We ran RPBE on rescaled r²SCAN geometries on (100) cleavage through a layer of substitutional Ni on Ti sites in titanium nitride [Fm-3m, cubic] (Ni sheet, 2.79 per nm² or 1 per 4 primitive cells of the plane, charge-balanced cell, separation between atomic planes 2.12 Å apart, outermost atoms Ti and N on either side) (remark: not checked against measurements) and found that its change in relaxed work of separation per Ni atom (bulk-to-surface segregation energy, negative if embrittling) is -0.30 eV, its relative change in relaxed W_sep vs. the pure crystal is -6.4 % and its relaxed cleavage energy (sum over both faces) is 1.913 J m⁻².